Computed values

[LDA] Y-doped wurtzite Al₀.₆₇Sc₀.₃₃N with Y on 4.17% of cation sites, stress-free, one quasi-random Al30Sc16Y2N48 cell: static dielectric tensor component ε11 = ε22 at constant strain (3 ∥ c) = 10.13, ε33^S (static) = 14.53
[r2SCAN+rVV10] wurtzite AlN with Si on 4.17% of the cation sites and C on 4.17% of the anion sites, stress-free, one quasi-random Al46Si2C2N46 cell: static dielectric tensor component ε11 = ε22 at constant strain (3 ∥ c) = 7.92, ε33^S (static) = 9.39
[LDA] La-doped wurtzite Al₀.₆₇Sc₀.₃₃N with La on 16.7% of cation sites, (0001) film at -3% biaxial strain, one quasi-random Al24Sc16La8N48 cell (remark: not checked against measurements): static dielectric tensor component ε11 = ε22 at constant strain (3 ∥ c) = 14.48, ε33^S (static) = 16.58
[PBEsol] wurtzite AlN with 16.7% Ca and 16.7% Zr on the cation sublattice, (0001) film at -1% biaxial strain, one quasi-random Al32Ca8Zr8N48 cell (remark: not checked against measurements): static dielectric tensor component ε11 = ε22 at constant strain (3 ∥ c) = 10.80, ε33^S (static) = 13.60